DFT results

the gas-phase reaction SnH2Cl2 → SnHCl2 + H
functional: CCSD(T)//PBE0-D3(BJ)
BDE_298: 305.1 kJ/mol

rutile GeO2 [P42/mnm], N on O's site, charge +2, spin 1/2, about C1 symmetry, nucleus: Ge with 5 O at 1.76 to 2.18 Å and 1 N at 1.86 Å, 1.86 Å from the atom with the most spin
functional: PBEsol on HSE06 geometries
remark: this charge is never the stable one
integrated spin magnetization in the atom's Voronoi volume: -0.004 electrons

a shorted capacitor of tetragonal (P4mm) PbZr0.5Ti0.5O3 (001) between IrO2-ended SrIrO3(001) electrodes, 17 cation planes thick, ending in PbO, ordered alloy, cubic perovskite SrIrO3 strained to fit the film, abrupt single-domain model, planes counted from the interface that the polarization points away from
functional: r²SCAN+rVV10
remark: not checked against measurements
electronic density of states D(E_F) in cation layer 1: 0.075 per eV per cation
electronic density of states D(E_F) in cation layer 2: 0.014 per eV per cation
electronic density of states D(E_F) in cation layer 3: 0.0021 per eV per cation
electronic density of states D(E_F) in cation layer 4: 0.00038 per eV per cation
electronic density of states D(E_F) in cation layer 5: 4.2e-05 per eV per cation
electronic density of states D(E_F) in cation layer 6: 8.4e-06 per eV per cation

an isolated pair of neutral F and Tl atoms, lowest electronic state found, relative to the separate atoms
functional: scalar-relativistic r²SCAN
remark: not checked against measurements; lacks spin-orbit coupling, which matters here
V(r = 1.5 Å): 2.712 eV
V(r = 1.6 Å): -0.814 eV
V(r = 1.8 Å): -4.190 eV

polar orthorhombic (Pca21) ZrO2 with Ce on 12.5% of the cation sites, with the dopants filling adjacent cation planes in turn, normal to the polar phase's c axis, stress-free, Zr28Ce4O64 cell, single domain, axis 1 the long one and 3 along the polarization as counted from fluorite
functional: GGA-PBEsol
remark: not checked against measurements
piezoelectric strain coefficient d33: -3.0 pm/V
piezoelectric strain coefficient d31: -0.8 pm/V
piezoelectric strain coefficient d32: -3.8 pm/V
piezoelectric strain coefficient d15: -1.5 pm/V
piezoelectric strain coefficient d24: 9.9 pm/V
effective piezoelectric coefficient d33,f of a clamped film along c: -4.62 pm/V

dried amorphous SiO2, with strained, exposed Si and 1.4 free OH per nm², Al atom (bonded to 2 C and Cl, and to O of the surface) of intact adsorbed AlMe2Cl, coverage 0.69 per nm²
functional: PBEsol ΔSCF on r²SCAN+rVV10 geometries
remark: its lab check passed, but had no case like this; one small patch, and a learned potential made the glass; the surface is metastable, as it has a lower form; its calibration, in a metal, may not carry over; at best metastable, as a reacted form is lower
Al 2p3/2 BE (vs. E_vac of the adsorbate-free surface, one-point calibration to experiment): 79.64 eV

OH-terminated amorphous TiO2 (4.1 OH nm⁻²), MoO2Cl2 adsorbed on a full inhibitor layer of (dimethylamino)trimethylsilane (bound by SiMe3(NMe2) + H* → SiC3H9* + C2H7N; 3.4 per nm²), A = 1.46 nm² per cell
functional: HSE06-D3(BJ)//r²SCAN+rVV10
remark: not checked against measurements; one patch of a glass that a learned potential made
molecular adsorption energy (negative if bound): -0.62 eV

Ge vacancy near the SiO2/Si0.75Ge0.25(001) interface (Si0.75Ge0.25 strained to Si), Si0.75Ge0.25 side of interface 1, d = 0.5 Å, NN = 1 Ge + 3 Si
functional: HSE
remark: one site in one model; this method missed its lab check
29Si isotropic hyperfine interaction at the main spin-bearing atom, charge state -1: -372.2 MHz

a-InGaO (In:Ga = 3:1), In atom (bonded to 6 O at 2.11 to 2.21 Å), undefected host, quenched structure no. 2
functional: HSE06 on r²SCAN geometries
remark: such values missed their lab check, which had only other elements; a learned potential made the glass
¹¹⁵In quadrupolar coupling constant C_Q: 78 MHz

InGaZnO4 (R3m) containing 3.1×10²¹ cm⁻³ of Hf_In defects (25% of In sites), host crystal with unmixed Ga and Zn layers at its undoped r2SCAN lattice constants, regularly spaced neutral dopants, without spin-orbit effects
functional: r²SCAN
remark: the same calculation in HSE06 missed its lab check
optical band gap widening of the undoped host with the same number of electrons in the rigid-band model: 1.984 eV
Drude effective mass of the dopant-free host with as many conduction electrons, modelled with rigid bands: 0.659 m_0
unscreened plasma frequency ħω_p (rigid-band model of the undoped host, same electron density): 2.53 eV

heavily doped Si (Fd-3m) with Ga substituting for 1.85% of the host atoms (9.2×10²⁰ cm⁻³), periodic dopants in the neutral charge state, lattice vectors of the r2SCAN-relaxed undoped host
functional: r²SCAN
remark: the same calculation in HSE06 missed its lab check
SOC correction to m*_opt for the undoped host with rigid bands filled to the same hole density: 1 %

bare amorphous InGaZnO4, C atom (in C6H15InN; bonded to 3 H and N; one of 2 alike) of reacted (3-dimethylaminopropyl)dimethylindium (split into C6H15InN (on O) and CH3 (on In)), coverage 0.86 per nm²
functional: r²SCAN on r²SCAN+rVV10 geometries
remark: one small patch, and a learned potential made the glass; other products may be lower
atoms-in-molecules (AIM) charge on C in the ground state: 0.24 e
q_Bader(C) with the core hole (hole charge included): -0.80 e
increase in the adsorbate's Bader electron population with the core hole (an overestimate of the charge transfer): 0.11

gas-phase electron-impact dissociative ionization InCl2(NSi2H6) + e⁻ → Cl⁺ + InCl(NSi2H6) + 2e⁻
functional: ωB97M-V//ωB97X-D3(BJ)
remark: not checked against measurements
0 K thermochemical threshold energy: 16.81 eV

thermal ALD of PtSi on Si-terminated PtSi(011) (axes b < a < c) from PtCl2(CO)2, then SiH3Cl, doses: 10 Pa for 2 s then 100 Pa for 10 s, with 5 s purges
functional: a mean-field microkinetic model on rev-vdW-DF2 (worse than guessing on published processes)
remark: this model missed its lab check; growth from the precursor alone may be false; the model has no sink for the precursor's carbon, so any that stays limits growth; some by-products' volatility is assumed; saturation is unsure, as dense layers rebuild the surface; rests on which adsorbates are assumed to crowd each other; a dose's limit may be the assumed depth at some temperatures
lowest deposition temperature within the ALD window, scanned from 50 to 400 °C: 300 °C

reaction Mo(N(CH3)2)2* → Mo(N(CH3)2)* + N(CH3)2* on Si-terminated Mo3Si(110)
functional: RPBE//rev-vdW-DF2
remark: this method puts whole depositions too far uphill
ΔE_r (each adsorbed species calculated separately): 0.28 eV

aluminium nitride, S_N, minimum-energy configuration at every charge state
functional: HSE
remark: not checked against measurements
lowest principal value of the force dipole tensor at defect charge q = 0 (positive when it dilates the crystal): 17.5 eV
P_2 (q = 0), elastic dipole tensor eigenvalue with P_1 ≤ P_2 ≤ P_3 (positive for expansion): 18.7 eV
largest principal value of the elastic dipole tensor in charge state 0 (positive for lattice expansion): 21.1 eV

a-In–Ga–Zn–O with cation ratio In:Ga:Zn = 1:1:2, O atom (bonded to 2 In and 1 Ga; 2.83 Å from the defect) at interstitial H (charge -1; as H on metal; nearest metals Ga at 1.6 Å, Zn at 2.1 Å, Ga at 2.6 Å, Zn at 2.7 Å and Ga at 3.1 Å)
functional: r²SCAN
remark: not checked against measurements; a learned potential made the glass; usually not the lowest form at this charge; without the cell's charged background, about 0.2 eV higher per unit of positive charge; with the core hole its sign may differ
initial-state oxygen 1s core-electron binding energy minus its mean value in the film without defects: -0.06 eV
initial-state chemical shift of the O 1s XPS binding energy from the same atom's defect-free value: 0.29 eV

copper [Fm-3m, cubic], freestanding 1.24 nm (111) film, 6 ML, T = 300 K, I ∥ [1-21]
functional: r²SCAN
remark: not checked against measurements
ballistic conductance per unit width at E − E_F = -0.2 eV: 17.5 G₀/nm
ballistic conductance per unit width at E − E_F = -0.1 eV: 17.8 G₀/nm
ballistic conductance per unit width at E − E_F = +0.1 eV: 18.3 G₀/nm
ballistic conductance per unit width at E − E_F = +0.2 eV: 18.5 G₀/nm

the reactant complex of the gas-phase reaction Al(CH3CH(CH3)O)(CH3)2 + Si(OH)(OSiH3)3 → Al(CH3CH(CH3)O)(CH3)(OH) + Si(CH3)(OSiH3)3, singlet; second reactant: a molecular model of a lone silanol; surface modeled: silica
functional: ωB97X-D3(BJ)
Al-C bond length (bond that breaks during the reaction): 1.96 Å
bond order (Mayer) of the Al–C bond broken on going from reactants to products: 1.15
Si-O bond length (bond that breaks during the reaction): 1.61 Å
bond order (Mayer) of the Si–O bond broken on going from reactants to products: 1.38
Al–O separation for the bond created by the reaction: 3.47 Å
Mayer bond order of the new Al–O bond made by the reaction: 0.03

a-In–Ga–Zn–O with cation ratio In:Ga:Zn = 1:3:2, O atom (bonded to 1 In and 2 Ga; 3.23 Å from the defect) at interstitial H (charge +1; as a hydroxyl; nearest metals Ga at 2.4 Å, Ga at 2.5 Å, Ga at 2.5 Å, Ga at 2.7 Å and In at 3.2 Å)
functional: LAK on r²SCAN geometries
remark: such values missed their lab check; a learned potential made the glass
¹⁷O quadrupolar coupling constant C_Q: 5.40 MHz

a free-standing (110) film of 8 cation layers cut from cubic (fluorite, Fm-3m) CeO2, with 2 HF taken up on each face per 42 Å² cell
functional: r²SCAN+rVV10
remark: not checked against measurements; sensitive to the arrangement of H; the k-mesh can miss a band edge
ionization energy (IE) on the side with the higher vacuum energy: 8.58 eV
ionization energy of the surface with the lower vacuum level: 6.68 eV
electron affinity E_ea of the termination with the higher vacuum energy: 6.50 eV
electron affinity relative to the lower of the film's two vacuum levels: 4.60 eV
calculated band gap E_g (counting any surface states): 2.08 eV

reaction Ir(EtCp)* + H* → Ir* + EtCpH* on Si-terminated IrSi(011) (axes b < a < c), EtCpH: 1-ethylcyclopentadiene
functional: harmonic transition-state theory on rev-vdW-DF2
remark: this method missed its lab check on barriers; the saddle is only one stage's, and another may be higher; a much lower path may exist; DFT didn't follow the whole path
log10 of the forward rate coefficient in s⁻¹ per surface site at 200 °C, for unit coverages of the reactants: -12.9
log10 of the forward rate coefficient in s⁻¹ per surface site at 300 °C, for unit coverages of the reactants: -8.5
log10 of the forward rate coefficient in s⁻¹ per surface site at 400 °C, for unit coverages of the reactants: -5.4
log10(k_rev/s⁻¹) at 300 °C, per site at unit coverages: 2.5

CHCHCCH/Rh(111)
functional: RPBE//rev-vdW-DF2
remark: the same calculation in rev-vdW-DF2 missed its lab check
formation energy relative to CH4(g) and H2(g): 5.34 eV

Mo(CH3C(CH2)(CH3)N)((CH3)3CN) adsorbed on Mo(321)
functional: rev-vdW-DF2
remark: this method missed its lab check
ΔE_form (ref. Mo(s), CH4(g), NH3(g), H2(g)): 1.85 eV

surface reaction CH3CC_ads → CH2CC_ads + H_ads on IrAl(110), Al/Ir termination
functional: rev-vdW-DF2
remark: this method missed its lab check
activation energy (E_a) relative to the adsorbed reactant state: 1.01 eV

Ru(tmm) adsorbed on Al-terminated RuAl(100) precovered with 1.9 tmm per nm², 1.07 nm² cell, tmm: trimethylenemethane
functional: optB88-vdW//rev-vdW-DF2
remark: the same calculation in rev-vdW-DF2 missed its lab check on clean surfaces
E_f [reference phases: Ru(s), CH4(g), H2(g)]: 3.77 eV
coverage-induced change in adsorption energy from the clean surface (positive if weaker): -0.11 eV

bare W(110), surface W atom (bonded to H and 10 W, and to Cl of the adsorbate; level with the adsorbate-free surface's top heavy atom) beside reacted HfCp2Cl2 (split into C10H9ClHf (on W), H (on W) and Cl (on W)), coverage 0.88 per nm²
functional: PBEsol ΔSCF on r²SCAN+rVV10 geometries
remark: its lab check passed, but had no case like this; other products may be lower
W 4f7/2 XPS peak position on a Fermi-referenced binding-energy scale calibrated with one measured line: 31.35 eV
W 4f7/2 binding energy shift relative to the substrate peak: -0.04 eV

the gas-phase dissociative electron attachment e⁻ + MePO3H2 → CH2P(O)(OH)2 + H⁻, parent molecule: methylphosphonic acid
functional: CCSD(T)//ωB97X-D3(BJ)
remark: not checked against measurements
0 K thermochemical threshold energy: 3.69 eV

CHCHCHCHCH* → CHCHCHCHC* + H* on Co(0001)
functional: optB88-vdW//rev-vdW-DF2
remark: not checked against measurements
ΔE_r (each adsorbed species calculated separately): -0.21 eV

O_B in free-standing monolayer h-BN
functional: HSE
remark: the same atoms are lower as another defect; such sites, shapes and spins missed their lab check
total spin magnetization for charge state -1: 0.0 μ_B
nearest-neighbor O–N distance in charge state -1: 1.43 Å
O Bader charge, charge state -1: -0.37 e

CH3CHCHC(CH3)O(ads) on Al3Sc(111) with Al/Sc termination
functional: detailed balance with unit sticking on r²SCAN+rVV10//rev-vdW-DF2
remark: the same calculation in rev-vdW-DF2 missed its lab check on binding energies
log10 of the desorption rate constant in s⁻¹ at 200 °C: -6.1
log10 of the desorption rate constant in s⁻¹ at 300 °C: -1.8
log10 of the desorption rate constant in s⁻¹ at 400 °C: 1.3

the gas-phase reaction CH3CH(CH3)NC(CH3)NC(CH3)CH3 → CH3C(CH3)NC(CH3)NH + CH3CHCH2
functional: RPBE//PBE0-D3(BJ)
remark: the same calculation in ωB97M-V missed its lab check on main-group barriers
activation enthalpy at 298 K (one step): 234.4 kJ/mol